First-principles data

melt-quenched amorphous germanium-tellurium-selenium-sulfur (19 at.% Ge, 12 at.% Te, 47 at.% Se and 22 at.% S)
functional: r2SCAN+rVV10
remark: a learned potential made the glass; this method failed its lab check; its conductivities tend to be low
diffuson thermal conductivity (Allen-Feldman) at 300 K: 0.124 W m⁻¹ K⁻¹
coefficient of thermal diffusivity at 300 K: 0.0983 mm²/s

amorphous Hf73Lu16Al11 oxide
functional: r2SCAN+rVV10
remark: a learned potential made the glass; this method failed its lab check; its conductivities tend to be low
AF thermal conductivity at 600 K: 0.951 W m⁻¹ K⁻¹

melt-quenched amorphous La₂Si₂O₇, vacant O site, site-averaged
functional: hybrid DFT (HSE06)
remark: this method missed its lab check; a learned potential made the glass; only 2 of 6 sites gave a value
vertical transition level (-1 → -2) relative to the valence band maximum: 6.39 eV
vertical charge transition level below the CBM, charge -1 to -2: -0.37 eV

amorphous La47Al28Hf25 oxynitride with 44% N
functional: r2SCAN+rVV10
remark: a learned potential made the glass; this method failed its lab check; its conductivities tend to be low
AF thermal conductivity at 600 K: 0.819 W m⁻¹ K⁻¹

melt-quenched amorphous La-Al-Zr-O (cation ratio La:Al:Zr = 74:20:6)
functional: r2SCAN+rVV10
remark: a learned potential made the glass
harmonic specific heat at 500 K: 0.419 J g⁻¹ K⁻¹
harmonic specific heat at 600 K: 0.429 J g⁻¹ K⁻¹

amorphous cobalt-niobium-zirconium (91 at.% Co, 7 at.% Nb and 2 at.% Zr)
functional: DFT (r2SCAN)
remark: a learned potential made the glass
harmonic specific heat at 500 K: 0.391 J g⁻¹ K⁻¹
harmonic specific heat at 600 K: 0.395 J g⁻¹ K⁻¹

melt-quenched amorphous germanium-tellurium (16 at.% Ge and 84 at.% Te)
functional: r2SCAN+D3
remark: a learned potential made the glass
formation energy: 0.085 eV per atom

melt-quenched amorphous Sn-Zr-Al-In-O (cation ratio Sn:Zr:Al:In = 47:24:17:12)
functional: r2SCAN+rVV10
remark: a learned potential made the glass
density: 5.867 g/cm3
Young's modulus: 130.663 GPa
mean coordination of the cations: 5.802
average nearest-neighbor bond length: 2.061 angstrom
formation energy: -2.447 eV per atom